Compound	Method	Remark	Result
hafnium diselenide monolayer/iridium ditelluride	r2SCAN+rVV10	-	unrelaxed work of separation 0.281 J/m²; spacing 3.40 Å; work function of the contact 5.119 eV; change of vacuum level on adding the sheet -0.049 eV
amorphous B2Sr2O5 on 4H-SiC	r2SCAN	a learned potential made the glass	insulator density 3.361 g/cm³; insulator's optical permittivity 2.553
hafnium oxide (010) (Pbca) grown on bcc tungsten(100)	r2SCAN+rVV10	an idealized interface; this method failed its lab check	inverse interface capacitance with relaxed ions -1.1 m²/F; added equivalent oxide thickness with relaxed ions -0.4 Å
Ti5Ge3/zinc selenide (001) stack	r2SCAN	-	interface energy 0.36 J/m²